Simulation summary

α-molybdenum trichloride was studied in DFT (LDA), where its maximum local spin moment equals 0.283 μ_B. A neutral Na monovacancy (V(Na)) in BiNaF2Br2 in No. 99 (+2% biaxial strain in the (001) plane, 24-atom supercell) was studied in DFT-PBE, where its maximum local spin moment equals 0.129 μ_B. The (100) surface of MnSTe in Pca21 (5.9 Å film) was studied in DFT-PBE, where its maximum local spin moment equals 3.753 μ_B. Within PBEsol+U, ilmenite nickel titanate is found to have a maximum local spin moment of 1.697 μ_B. When it is measured, the ordered moment is 2.25 μB (ilmenite, for Ni). A neutral H interstitial (H(i)) in bcc iron (supercell size: 32 atoms) was studied in DFT-PBEsol (remark: doubtful), where its maximum local spin moment equals 2.171 μ_B. Within DFT-PBEsol, HgMnSSe in No. 156 is found to have a maximum local spin moment of 4.034 μ_B. a NiSrO2(001) slab in No. 63 (7.4-Å-thick slab) was studied in DFT-PBEsol, where its maximum local spin moment equals 1.218 μ_B. A neutral Al monovacancy (V(Al)) in AlGaLi2Te4 in No. 82 (supercell size: 32 atoms) was studied in PBE+D3(BJ), where its maximum local spin moment equals 0.469 μ_B.